compound, space group, system, functional, remark, result
tetragonal Pd8In2Se, P4/mmm, r2SCAN structure, HSE06, -, ballistic conductance per unit area across the (001) plane 0.195 ×10¹⁵ S/m²; ballistic conductance per unit area across the (100) plane 0.307 ×10¹⁵ S/m²; ballistic conductance per unit area across the (110) plane 0.304 ×10¹⁵ S/m²; ballistic conductance per unit area across the (101) plane 0.302 ×10¹⁵ S/m²; ballistic conductance per unit area across the (111) plane 0.304 ×10¹⁵ S/m²
orthorhombic ScNiP, Pnma, "r2SCAN structure, axes b < a < c", LAK, "its Fermi surface is small, so slight doping could change this greatly", ballistic conductance per unit area across the (001) plane 0.0209 ×10¹⁵ S/m²; ballistic conductance per unit area across the (100) plane 0.0176 ×10¹⁵ S/m²; ballistic conductance per unit area across the (010) plane 0.0351 ×10¹⁵ S/m²; ballistic conductance per unit area across the (110) plane 0.0319 ×10¹⁵ S/m²; ballistic conductance per unit area across the (101) plane 0.0204 ×10¹⁵ S/m²; ballistic conductance per unit area across the (011) plane 0.0327 ×10¹⁵ S/m²
orthorhombic Lu2Ni3Si5, Ibam, "r2SCAN structure, axes c < a < b", r2SCAN, -, ballistic conductance per unit area across the (111) plane 0.343 ×10¹⁵ S/m²
BaAg, Pnma, "r2SCAN structure, axes b < c < a", r2SCAN, -, ballistic conductance per unit area across the (111) plane 0.272 ×10¹⁵ S/m²
ReGa3, P42/mnm, r2SCAN structure, r²SCAN + SOC, -, ballistic conductance per unit area across the (001) plane 0.178 ×10¹⁵ S/m²; ballistic conductance per unit area across the (100) plane 0.188 ×10¹⁵ S/m²; ballistic conductance per unit area across the (110) plane 0.175 ×10¹⁵ S/m²; ballistic conductance per unit area across the (101) plane 0.189 ×10¹⁵ S/m²; ballistic conductance per unit area across the (111) plane 0.188 ×10¹⁵ S/m²
tetragonal Sc2Rh5GaB2, P4/mbm, r2SCAN structure, LAK, -, ballistic conductance per unit area across the (001) plane 0.324 ×10¹⁵ S/m²; ballistic conductance per unit area across the (100) plane 0.200 ×10¹⁵ S/m²; ballistic conductance per unit area across the (110) plane 0.188 ×10¹⁵ S/m²; ballistic conductance per unit area across the (101) plane 0.317 ×10¹⁵ S/m²; ballistic conductance per unit area across the (111) plane 0.310 ×10¹⁵ S/m²
rhombohedral CsGa7, R-3m, r2SCAN structure, LAK, -, ballistic conductance per unit area across the (0001) plane 0.0489 ×10¹⁵ S/m²; ballistic conductance per unit area across the (10-10) plane 0.166 ×10¹⁵ S/m²; ballistic conductance per unit area across the (11-20) plane 0.167 ×10¹⁵ S/m²; ballistic conductance per unit area across the (10-11) plane 0.163 ×10¹⁵ S/m²
B2 ScPt, Pm-3m, r2SCAN structure, HSE06, the lattice has imaginary phonons at 295 K in one or more functionals, ballistic conductance per unit area across the (001) plane 0.851 ×10¹⁵ S/m²; ballistic conductance per unit area across the (110) plane 1.01 ×10¹⁵ S/m²; ballistic conductance per unit area across the (111) plane 1.10 ×10¹⁵ S/m²
TaOsTe4, Pmn21, "r2SCAN structure, axes a < b < c", PBEsol, "without dispersion, so weakly bound layers or chains may lie too far apart", ballistic conductance per unit area across the (111) plane 0.176 ×10¹⁵ S/m²
orthorhombic LaRh3Si2, Imma, "r2SCAN structure, axes c < a < b", PBEsol, -, ballistic conductance per unit area across the (001) plane 0.141 ×10¹⁵ S/m²; ballistic conductance per unit area across the (100) plane 0.231 ×10¹⁵ S/m²; ballistic conductance per unit area across the (010) plane 0.170 ×10¹⁵ S/m²; ballistic conductance per unit area across the (110) plane 0.225 ×10¹⁵ S/m²; ballistic conductance per unit area across the (101) plane 0.193 ×10¹⁵ S/m²; ballistic conductance per unit area across the (011) plane 0.153 ×10¹⁵ S/m²
C54 TiSi2, Fddd, with a the shortest axis and c the longest, r2SCAN, not checked against measurements, ballistic conductance per unit area across the (001) plane 0.537 ×10¹⁵ S/m²; ballistic conductance per unit area across the (100) plane 0.674 ×10¹⁵ S/m²; ballistic conductance per unit area across the (010) plane 0.593 ×10¹⁵ S/m²; ballistic conductance per unit area across the (110) plane 0.657 ×10¹⁵ S/m²; ballistic conductance per unit area across the (101) plane 0.646 ×10¹⁵ S/m²; ballistic conductance per unit area across the (011) plane 0.614 ×10¹⁵ S/m²
cubic V3Zn2N, P4132, r2SCAN structure, LAK, -, ballistic conductance per unit area across the (001) plane 0.164 ×10¹⁵ S/m²; ballistic conductance per unit area across the (110) plane 0.159 ×10¹⁵ S/m²; ballistic conductance per unit area across the (111) plane 0.160 ×10¹⁵ S/m²
Mo3Sb7, Im-3m, r2SCAN structure, r²SCAN + SOC, -, ballistic conductance per unit area across the (001) plane 0.282 ×10¹⁵ S/m²; ballistic conductance per unit area across the (110) plane 0.294 ×10¹⁵ S/m²; ballistic conductance per unit area across the (111) plane 0.301 ×10¹⁵ S/m²
CaNi2Ge2, I4/mmm, r2SCAN structure, r²SCAN + SOC, -, ballistic conductance per unit area across the (001) plane 0.627 ×10¹⁵ S/m²; ballistic conductance per unit area across the (100) plane 0.794 ×10¹⁵ S/m²; ballistic conductance per unit area across the (110) plane 0.771 ×10¹⁵ S/m²; ballistic conductance per unit area across the (101) plane 0.797 ×10¹⁵ S/m²; ballistic conductance per unit area across the (111) plane 0.782 ×10¹⁵ S/m²
Zr5Ni4Al, P4/m, r2SCAN structure, r²SCAN + SOC, -, ballistic conductance per unit area across the (001) plane 0.463 ×10¹⁵ S/m²; ballistic conductance per unit area across the (100) plane 0.299 ×10¹⁵ S/m²; ballistic conductance per unit area across the (110) plane 0.304 ×10¹⁵ S/m²; ballistic conductance per unit area across the (101) plane 0.446 ×10¹⁵ S/m²; ballistic conductance per unit area across the (111) plane 0.431 ×10¹⁵ S/m²
D0a NbNi3, -, "r2SCAN structure, axes a < c < b", LAK, -, ballistic conductance per unit area across the (111) plane 0.542 ×10¹⁵ S/m²
tetragonal BaRh2B2, I4/mmm, r2SCAN structure, HSE06, -, ballistic conductance per unit area across the (001) plane 0.154 ×10¹⁵ S/m²; ballistic conductance per unit area across the (100) plane 0.232 ×10¹⁵ S/m²; ballistic conductance per unit area across the (110) plane 0.258 ×10¹⁵ S/m²; ballistic conductance per unit area across the (101) plane 0.229 ×10¹⁵ S/m²; ballistic conductance per unit area across the (111) plane 0.255 ×10¹⁵ S/m²
beta-MoB, Cmcm, -, PBEsol, not checked against measurements, ballistic conductance per unit area across the (001) plane 1.25 ×10¹⁵ S/m²; ballistic conductance per unit area across the (100) plane 0.942 ×10¹⁵ S/m²; ballistic conductance per unit area across the (010) plane 1.01 ×10¹⁵ S/m²; ballistic conductance per unit area across the (110) plane 0.960 ×10¹⁵ S/m²; ballistic conductance per unit area across the (101) plane 1.07 ×10¹⁵ S/m²; ballistic conductance per unit area across the (011) plane 1.20 ×10¹⁵ S/m²
rhombohedral Sn4As3, R-3m, r2SCAN structure, HSE06, "without dispersion, so weakly bound layers or chains may lie too far apart", ballistic conductance per unit area across the (0001) plane 0.285 ×10¹⁵ S/m²; ballistic conductance per unit area across the (10-10) plane 0.413 ×10¹⁵ S/m²; ballistic conductance per unit area across the (11-20) plane 0.421 ×10¹⁵ S/m²; ballistic conductance per unit area across the (10-11) plane 0.410 ×10¹⁵ S/m²
hexagonal Nb5N6, P63/mcm, r2SCAN structure, PBEsol, -, ballistic conductance per unit area across the (0001) plane 0.461 ×10¹⁵ S/m²; ballistic conductance per unit area across the (10-10) plane 0.368 ×10¹⁵ S/m²; ballistic conductance per unit area across the (11-20) plane 0.370 ×10¹⁵ S/m²; ballistic conductance per unit area across the (10-11) plane 0.405 ×10¹⁵ S/m²
tetragonal Pd5CdAs, P4/mmm, r2SCAN structure, HSE06, -, ballistic conductance per unit area across the (001) plane 0.496 ×10¹⁵ S/m²; ballistic conductance per unit area across the (100) plane 0.417 ×10¹⁵ S/m²; ballistic conductance per unit area across the (110) plane 0.459 ×10¹⁵ S/m²; ballistic conductance per unit area across the (101) plane 0.468 ×10¹⁵ S/m²; ballistic conductance per unit area across the (111) plane 0.476 ×10¹⁵ S/m²
Zr2InC MAX phase, P63/mmc, r2SCAN structure, PBEsol, -, ballistic conductance per unit area across the (0001) plane 0.142 ×10¹⁵ S/m²; ballistic conductance per unit area across the (10-10) plane 0.418 ×10¹⁵ S/m²; ballistic conductance per unit area across the (11-20) plane 0.396 ×10¹⁵ S/m²; ballistic conductance per unit area across the (10-11) plane 0.413 ×10¹⁵ S/m²
tetragonal Ta2Se, P4/nmm, r2SCAN structure, r2SCAN, "without dispersion, so weakly bound layers or chains may lie too far apart", ballistic conductance per unit area across the (001) plane 0.203 ×10¹⁵ S/m²; ballistic conductance per unit area across the (100) plane 0.406 ×10¹⁵ S/m²; ballistic conductance per unit area across the (110) plane 0.371 ×10¹⁵ S/m²; ballistic conductance per unit area across the (101) plane 0.393 ×10¹⁵ S/m²; ballistic conductance per unit area across the (111) plane 0.368 ×10¹⁵ S/m²
tetragonal LiIrSn4, I4/mcm, r2SCAN structure, LAK, -, ballistic conductance per unit area across the (001) plane 0.250 ×10¹⁵ S/m²; ballistic conductance per unit area across the (100) plane 0.104 ×10¹⁵ S/m²; ballistic conductance per unit area across the (110) plane 0.111 ×10¹⁵ S/m²; ballistic conductance per unit area across the (101) plane 0.168 ×10¹⁵ S/m²; ballistic conductance per unit area across the (111) plane 0.150 ×10¹⁵ S/m²